ClV⁺ in 3C-SiC with back Sn at (0, 0, +1)% strain, 0.8% ¹³C and 7% ²⁹Si / PBE (216 sites) and PyCCE / isotropic ¹³C hyperfine coupling constant A_iso at C1 57.1 MHz / nuclear spin memories per defect 0.745 / effective transverse relaxation time T2* 0.463 µs / T2 (Hahn echo) 1.10 ms
Pt₂NiAl (I4/mmm) / r²SCAN / cell volume per atom 14 Å³ per atom